Calculated properties

AgNbO(SeO₃)₂ (space group Cmcm) by r²SCAN+rVV10 → average Bader volume per Ag atom 19.8 Å3, average Bader volume per Nb atom 8.9 Å3, average Bader volume per Se atom 13.2 Å3, average Bader volume per O atom 13.7 Å3